Simulation summary

| Compound | Space group | Case | Method | Work function [eV] |
|---|---|---|---|---|
| TaNbGe | Pnma | (001) surface, 16.9 Å film | GGA-PBEsol | 4.41 |